## Sn12AuPd6 in R-3, neutral antisite gold on the palladium sublattice, cell size N_atoms = 38
DFT (PBEsol) results
remark: doubtful
N(E) within ~0.4 eV of EF: 0.471 states/eV per atom

## VMgO3 in Cmcm, oxygen-site sulfur (2-fold site), 1 of 24 replaced
PBEsol+U results
total magnetization of the cell: 8.001 μ_B
highest spin moment of any atom: 1.100 μ_B

## La8Bi2AsP3Te2 in C2/m
PET-OMAD-S (machine-learned potential) results
bulk modulus K: 61 GPa

## zinc-blende gallium(III) nitride, neutral vacant gallium site, cell size N_atoms = 32
PBE0@PBE results
calculated E_gap (HOMO-LUMO): 1.464 eV
total magnetization of the cell: 3 μ_B
highest spin moment of any atom: 0.226 μ_B

## MoTi4C4N in R-3m, nitrogen-site sulfur, 1 of 4 replaced
BLYP results
N(E) within ~0.4 eV of EF: 0.397 states/eV per atom

## Al2In2NP3 in Pmm2, phosphorus-site germanium (site 1 of 2), 1 of 12 replaced
DFT (PBEsol) results
calculated E_gap (HOMO-LUMO): 0.000 eV

## Ni2PdCo2, (10-11) thin film, around 9 Å in thickness, indices relative to the ordered structure's axes, outermost Pd exchanged for Cu
DFT (r2SCAN) results
N(E) within ~0.2 eV of EF: 1.010 states/eV per atom
spin polarization near the Fermi level: -70.22 %
highest spin moment of any atom: 2.023 μ_B

## TcLiF6 in Fm-3m
DFT (r2SCAN) results
N(E) within ~0.4 eV of EF: 0.999 states/eV per atom